DFT results

crystal & symmetry & method & result & expt. \\
\hline
CaCu$_{4}$In & F-43m, no. 216 & r2SCAN & density 7.33 g/cm3; energy relative to the most stable decomposition products 20 meV atom⁻¹; cohesive energy per atom 3.53 eV/atom; electronic DOS g(E$_{F}$) 0.45 per eV per atom & - \\
Mg$_{5}$NiO$_{6}$ & C2/m, no. 12 & r2SCAN & density 4.14 g/cm3; energy relative to the most stable decomposition products 8 meV atom⁻¹; cohesive energy per atom 5.20 eV/atom & - \\
InGeS3 & R-3 & r²SCAN+rVV10 & density 4.23 g/cm3; energy relative to the most stable decomposition products -8 meV atom⁻¹; cohesive energy per atom 3.76 eV/atom & - \\
As$_{4}$Nb$_{12}$Te$_{12}$Tl & Cm, no. 8 & r²SCAN+rVV10 & density 7.73 g/cm3; energy relative to the most stable decomposition products -2 meV atom⁻¹; cohesive energy per atom 4.97 eV/atom; electronic DOS g(E$_{F}$) 0.36 per eV per atom & - \\
SrFeO4 & I41/a & r2SCAN & density 4.18 g/cm3; energy relative to the most stable decomposition products 69 meV atom⁻¹; cohesive energy per atom 4.81 eV/atom & - \\
C$_{4}$OsSc$_{3}$ & Immm, no. 71 & r2SCAN & density 6.72 g/cm3; energy relative to the most stable decomposition products 2 meV atom⁻¹; cohesive energy per atom 6.88 eV/atom; electronic DOS g(E$_{F}$) 0.28 per eV per atom & - \\
BiZr$_{5}$ & C2/m, no. 12 & r2SCAN & density 7.87 g/cm3; cohesive energy per atom 5.24 eV/atom; electronic DOS g(E$_{F}$) 1.241 per eV per atom & - \\
PbZrO4 & P21 & r2SCAN & density 7.87 g/cm3; cohesive energy per atom 5.61 eV/atom & - \\
Ti2NbAl5 & I4/mmm & r2SCAN & density 4.23 g/cm3; energy relative to the most stable decomposition products 29 meV atom⁻¹; cohesive energy per atom 4.65 eV/atom; electronic DOS g(E$_{F}$) 0.61 per eV per atom & - \\
Co$_{5}$Ta & Cmmm, no. 65 & r²SCAN+rVV10 & density 11.41 g/cm3; energy relative to the most stable decomposition products 57 meV atom⁻¹; cohesive energy per atom 5.56 eV/atom; electronic DOS g(E$_{F}$) 0.58 per eV per atom & - \\
Lu$_{2}$N$_{2}$Zr & Immm, no. 71 & r2SCAN & density 10.00 g/cm3; energy relative to the most stable decomposition products 122 meV atom⁻¹; cohesive energy per atom 6.32 eV/atom; electronic DOS g(E$_{F}$) 0.48 per eV per atom & - \\
Ba$_{2}$NpO$_{5}$ & C2/c, no. 15 & r2SCAN & density 6.82 g/cm3; energy relative to the most stable decomposition products -23 meV atom⁻¹; cohesive energy per atom 6.08 eV/atom & - \\
BaCu4S4 & P-3m1 & r²SCAN+rVV10 & density 5.35 g/cm3; energy relative to the most stable decomposition products 169 meV atom⁻¹; cohesive energy per atom 4.06 eV/atom; electronic DOS g(E$_{F}$) 0.19 per eV per atom & - \\
Li$_{3}$O$_{4}$Ta & P2/c, no. 13 & r2SCAN & density 5.93 g/cm3; energy relative to the most stable decomposition products -25 meV atom⁻¹; cohesive energy per atom 5.72 eV/atom & - \\
Mg$_{2}$O$_{3}$Zn & P-3m1, no. 164 & vdW-DF3-opt2 & density 4.68 g/cm3; energy relative to the most stable decomposition products 39 meV atom⁻¹ & - \\
Cd$_{4}$ErSr & P6/mmm, no. 191 & r2SCAN & density 7.26 g/cm3; energy relative to the most stable decomposition products -13 meV atom⁻¹; electronic DOS g(E$_{F}$) 0.45 per eV per atom & - \\
CoSSb & P2$_{1}$3, no. 198 & r2SCAN & density 7.12 g/cm3; energy relative to the most stable decomposition products 21 meV atom⁻¹; cohesive energy per atom 3.73 eV/atom & density = 7.08 g/cm³ (ullmannite type, 298 K, high-pressure modification, X-ray density) \\
AsHS$_{2}$ & Pna2$_{1}$, no. 33 & r2SCAN & density 2.74 g/cm3; energy relative to the most stable decomposition products 2 meV atom⁻¹; cohesive energy per atom 2.95 eV/atom & - \\
Ca3Rh4Ge4 & I-43m & r2SCAN & density 6.32 g/cm3; energy relative to the most stable decomposition products 19 meV atom⁻¹; cohesive energy per atom 4.79 eV/atom; electronic DOS g(E$_{F}$) 0.38 per eV per atom & - \\
chalcopyrite As$_{2}$MgSn & I-42d, no. 122 & r²SCAN+rVV10 & density 4.44 g/cm3; energy relative to the most stable decomposition products -24 meV atom⁻¹; cohesive energy per atom 3.25 eV/atom & - \\
LaN$_{3}$O$_{3}$SrTa$_{2}$ & P1, no. 1 & r2SCAN & density 8.52 g/cm3; energy relative to the most stable decomposition products 44 meV atom⁻¹; cohesive energy per atom 6.85 eV/atom & - \\
AsGa$_{2}$Se & P4/mmm, no. 123 & r2SCAN & density 6.25 g/cm3; energy relative to the most stable decomposition products 313 meV atom⁻¹; cohesive energy per atom 3.03 eV/atom; electronic DOS g(E$_{F}$) 0.22 per eV per atom & - \\
Bi$_{2}$S$_{2}$Se & R-3m, no. 166 & r²SCAN+rVV10 & density 6.85 g/cm3; energy relative to the most stable decomposition products 42 meV atom⁻¹; cohesive energy per atom 3.18 eV/atom & - \\
scheelite AsHoO$_{4}$ & - & r²SCAN+rVV10 & density 7.41 g/cm3; energy relative to the most stable decomposition products -313 meV atom⁻¹ & - \\
KO$_{3}$ & I4/mcm, no. 140 & r2SCAN & density 2.21 g/cm3; energy relative to the most stable decomposition products 47 meV atom⁻¹; cohesive energy per atom 3.01 eV/atom & - \\
Cu$_{3}$Sc & Pmmn, no. 59 & r2SCAN & density 7.05 g/cm3; energy relative to the most stable decomposition products 35 meV atom⁻¹; cohesive energy per atom 4.12 eV/atom; electronic DOS g(E$_{F}$) 0.42 per eV per atom & - \\
AlInS$_{2}$Se & Cmc2$_{1}$, no. 36 & r2SCAN & density 3.90 g/cm3; energy relative to the most stable decomposition products 28 meV atom⁻¹; cohesive energy per atom 3.84 eV/atom & - \\
MgPt$_{7}$ & Fm-3m, no. 225 & r²SCAN+rVV10 & density 19.18 g/cm3; energy relative to the most stable decomposition products -18 meV atom⁻¹; cohesive energy per atom 5.92 eV/atom; electronic DOS g(E$_{F}$) 1.12 per eV per atom & - \\
PdSb$_{3}$Zr$_{2}$ & P-4m2, no. 115 & r2SCAN & density 8.04 g/cm3; energy relative to the most stable decomposition products 87 meV atom⁻¹; cohesive energy per atom 4.52 eV/atom; electronic DOS g(E$_{F}$) 0.45 per eV per atom & - \\
Sc$_{3}$Sn$_{7}$ & Cmmm, no. 65 & r2SCAN & density 6.70 g/cm3; energy relative to the most stable decomposition products 77 meV atom⁻¹; cohesive energy per atom 3.84 eV/atom; electronic DOS g(E$_{F}$) 0.37 per eV per atom & - \\
BiFNb$_{2}$O$_{6}$ & Imma, no. 74 & r2SCAN & density 5.91 g/cm3; cohesive energy per atom 5.82 eV/atom & - \\
TeZn & F-43m, no. 216 & r2SCAN & density 5.60 g/cm3; energy relative to the most stable decomposition products -403 meV atom⁻¹; cohesive energy per atom 2.43 eV/atom & density = 5645 kg/m³ (sphalerite), cohesive energy = 109 kcal/mol, or 2.36 eV per atom \\